First-principles data

Compound & Case & Theory & Remark & O 1s core-level binding energy shift relative to the O average in the defect-free film [eV] \\
\hline
amorphous InGaZnO4 of low density (5.24 g/cm³) & O atom (neighbours Zn at 1.92 Å (which has 4 O), Zn at 2.00 Å (4 O), In at 2.21 Å (5 O), In at 2.23 Å (6 O)), defect-free, quenched sample 5 & r²SCAN ΔSCF & not checked against measurements; a learned potential made the glass & -0.43 \\